{"formula": "reaction Al(CH3CH(CH2)CH3)I* → Al(CH3CH(CH2)CH3)* + I* on Al/Cu-terminated θ-CuAl2(101)", "xc": "rev-vdW-DF2", "aluminum-iodine distance in the activated complex (bond being broken) [Å]": 3.24, "abs(ν_imag) at the TS, rigid slab [cm⁻¹]": 33, "net Bader charge of the adsorbate at the transition state [e]": 0.06, "ΔZPE‡ (forward) [eV]": 0.00}